{"formula": "WSe2", "case": "W primary knock-on atom (PKA), 2H, PKA with 6 Se neighbours, 150 atoms, T = 0 K, r2SCAN+rVV10 lattice, ≈3° from one bond vector, heading into that neighbour, 3° from the closest bond vector, θ_c = 131°, passing 0.1 Å from the Se atom 2.5 Å ahead", "xc": "r2SCAN molecular dynamics", "remark": "not checked against measurements", "stored energy E_stored of the relaxed displacement damage from a primary knock-on atom of 17.2 eV [eV]": 6.74}